Computed values

compound  case  functional  remark  result
NH3 adsorbed on Mo(110) precovered with 6.2 I per nm²  1.12 nm² cell  RPBE//rev-vdW-DF2  the same calculation in rev-vdW-DF2 missed its lab check on clean surfaces  adsorption energy E_ads (negative = bound) -0.20 eV; shift in adsorption energy vs. the clean surface (positive if weaker) 0.47 eV
Si2Cl6 on Si-terminated IrSi(011) (cell axes b < a < c) pre-covered with 10.2 P/nm²  periodic surface cell of 1.57 square nanometres  optB88-vdW//rev-vdW-DF2  the same calculation in rev-vdW-DF2 missed its lab check on clean surfaces  adsorption energy E_ads (negative = bound) -0.74 eV; shift in adsorption energy vs. the clean surface (positive if weaker) -0.02 eV
H2 on H-precovered Ir(211) (9.1 H/nm²)  periodic surface cell of 1.09 square nanometres  optB88-vdW//rev-vdW-DF2  the same calculation in rev-vdW-DF2 missed its lab check on clean surfaces  adsorption energy E_ads (negative = bound) -0.09 eV
SiH3(NMe2) adsorbed on bare tetragonal SrTiO3(001), SrO-ended  associative (non-dissociative) adsorption at 0.83 nm⁻²  ωB97M-V//r2SCAN+rVV10  not checked against measurements; the real surface's reconstruction is left out  adsorption energy (negative if bound) -2.15 eV
Al(CH2CHCH2)(C2H5)2* on Al-terminated Ni2Al3(10-11)  -  r2SCAN+rVV10//rev-vdW-DF2  the same calculation in rev-vdW-DF2 missed its lab check  adsorption energy E_ads (negative = bound) -2.47 eV; formation energy (reference species: Al(s), CH4(g), H2(g)) 4.32 eV
Al(CH3CH(CH2)CH3)3 adsorbed on Al/Sc-terminated Al3Sc(111) precovered with 2.5 CH3CH(CH2)CH3 per nm²  2.03 nm² cell  optB88-vdW//rev-vdW-DF2  the same calculation in rev-vdW-DF2 missed its lab check on clean surfaces  adsorption energy E_ads (negative = bound) -1.49 eV; shift in adsorption energy vs. the clean surface (positive if weaker) 0.19 eV
W(CO)6 on amorphous Al2O3 (7.2 F per nm²)  associative (non-dissociative) adsorption at 0.90 nm⁻²  ωB97M-V//r2SCAN+rVV10  not checked against measurements; one small patch, and a learned potential made the glass; the surface is metastable, as it has a lower form  adsorption energy (negative if bound) -0.99 eV
Ni(CH2CHCH2)2 adsorbed on Si-terminated NiSi2(111) precovered with 15.6 Ni per nm²  periodic surface cell of 1.15 square nanometres  r2SCAN+rVV10//rev-vdW-DF2  the same calculation in rev-vdW-DF2 missed its lab check on clean surfaces; an adsorbed state may be short-lived  adsorption energy E_ads (negative = bound) -2.79 eV